Calculated properties

When Pa2SO3 in Pn-3m is calculated with DFT-LDA (remark: doubtful: it includes the strain energy of another functional's geometry), the energy of mixing from PaO2 and PaS2 in the Fm-3m structure is 459.8 meV/atom.

When Pa4S7O in P-43m is calculated with GGA-PBEsol (remark: doubtful: the cell and its end members may not have kept one structure), the energy of mixing from PaO2 and PaS2 in the Fm-3m structure is 140.1 meV/atom.